| Crystal | Symmetry | Case | Functional | Remark | Result |
|---|---|---|---|---|---|
| double perovskite La2MgGeO6 | - | under biaxial strain of -3% in the (0001) plane | mBJ | doubtful | direction-averaged hole mass mh (harmonic mean) 1.886 mₑ |
| BiTe2Cl4 | P-1 | - | r2SCAN+D3(BJ) | doubtful | direction-averaged hole mass mh (harmonic mean) 1.715 mₑ |
| HgSrS2O8 | R-3 | - | DFT (r2SCAN) | doubtful | direction-averaged hole mass mh (harmonic mean) 2.534 mₑ |
| magnesium aluminate spinel | - | under biaxial strain of -0.5% in the (110) plane | DFT (r2SCAN) | doubtful | direction-averaged hole mass mh (harmonic mean) 2.327 mₑ |
| C2H8ZnN2O4Te2 | P21/c | 8 GPa | r2SCAN+rVV10 | doubtful | direction-averaged hole mass mh (harmonic mean) 0.823 mₑ |
| Sb4N6O | Pnnm | - | hybrid DFT (HSE06) | doubtful | direction-averaged hole mass mh (harmonic mean) 4.295 mₑ |
| Pb4SnSe2Te3 | Imm2 | +4.5% biaxial strain in the (010) plane | DFT (PBEsol) | - | direction-averaged hole mass mh (harmonic mean) 0.157 mₑ; strain energy per atom 37.47 meV per atom; mean biaxial stress (tension positive) 3.379 GPa |
| HgZn4S2Te3 | Cm | - | WC | - | direction-averaged hole mass mh (harmonic mean) 0.408 mₑ |
| C4H5N3Se | P-1 | - | SOGGA11 | - | direction-averaged hole mass mh (harmonic mean) 4.516 mₑ |
| Ba3Pb5O8 | I4mm | - | PBEsol+D3(BJ) | - | direction-averaged hole mass mh (harmonic mean) 1.870 mₑ |
| Pb3SnTe4 | C2/m | - | DFT (r2SCAN) | doubtful | direction-averaged hole mass mh (harmonic mean) 0.109 mₑ |
| Cd5Mg2Se2Te5 | R3m | - | DFT (r2SCAN) | - | direction-averaged hole mass mh (harmonic mean) 0.306 mₑ |
| Cu2KPO4 | I-42m | - | DFT (r2SCAN) | - | direction-averaged hole mass mh (harmonic mean) 1.871 mₑ |
| Zn2MgCl6 | C2/m | - | vdW-DF2 | doubtful | direction-averaged hole mass mh (harmonic mean) 1.498 mₑ |
| Ca4BiTe2Br | Cmme | - | DFT (PBEsol) | doubtful: the gap is so narrow that the bands may be inverted | direction-averaged hole mass mh (harmonic mean) 0.200 mₑ |
| MgLi2PbS4 | I-42m | - | PBEsol+D3(BJ) | - | direction-averaged hole mass mh (harmonic mean) 0.578 mₑ; polycrystalline shear modulus in the Voigt-Reuss-Hill approximation 13.60 GPa; E_VRH 36.76 GPa; second-order elastic constant C11 55.42 GPa; second-order elastic constant C12 42.41 GPa |
| SrMgO4 | C2/m | 12 GPa | TASK | doubtful | direction-averaged hole mass mh (harmonic mean) 1.357 mₑ |
| Hf2SiGeO8 | Pmma | - | N12 | - | direction-averaged hole mass mh (harmonic mean) 1.931 mₑ |
| LuBaTe2F | P4/mmm | - | TASK | - | direction-averaged hole mass mh (harmonic mean) 0.443 mₑ |
| Cs2NaCoC6N6 | Fm-3m | +3.6% biaxial strain in the (001) plane | DFT (PBEsol) | doubtful | direction-averaged hole mass mh (harmonic mean) 4.801 mₑ |
| Nb3TeBr7 | P3m1 | on the lattice of Nb3TeI7 | DFT (LDA) | doubtful | direction-averaged hole mass mh (harmonic mean) 3.537 mₑ |
| AlScZnTe4 | I-4 | - | GAM | - | direction-averaged hole mass mh (harmonic mean) 2.242 mₑ |
| C34H20F4O2 | P-1 | 4.5 GPa | r2SCAN+D3(BJ) | doubtful | direction-averaged hole mass mh (harmonic mean) 1.440 mₑ |
| CdClI | C2/m | - | r2SCAN+rVV10 | - | direction-averaged hole mass mh (harmonic mean) 0.857 mₑ |
| Al3Ga5Se5S3 | P3m1 | 6 GPa | TASK | - | direction-averaged hole mass mh (harmonic mean) 0.549 mₑ |
| Al2TeO6 | P-31m | under biaxial strain of -3% in the (11-20) plane | HLE16 | - | direction-averaged hole mass mh (harmonic mean) 1.107 mₑ |
| LaBaO6I | P312 | - | DFT (r2SCAN) | - | direction-averaged hole mass mh (harmonic mean) 1.480 mₑ |
| CaZnGe2O6 | R-3 | - | mTASK | doubtful | direction-averaged hole mass mh (harmonic mean) 2.321 mₑ |
| MgInLaTeSe2 | Pm | - | DFT (r2SCAN) | - | direction-averaged hole mass mh (harmonic mean) 0.491 mₑ |
| In4Al2P5As | P3m1 | -1.6% biaxial strain in the (0001) plane | DFT (PBEsol) | - | direction-averaged hole mass mh (harmonic mean) 0.216 mₑ; strain energy per atom 5.712 meV per atom; mean biaxial stress (tension positive) -2.416 GPa |
| PtZrS4 | P2/m | -1% axial strain in the [001] direction | optB88-vdW | - | direction-averaged hole mass mh (harmonic mean) 0.632 mₑ |
| ReO3-type tungsten trioxide | - | 20 GPa | DFT (LDA) | doubtful | direction-averaged hole mass mh (harmonic mean) 1.577 mₑ |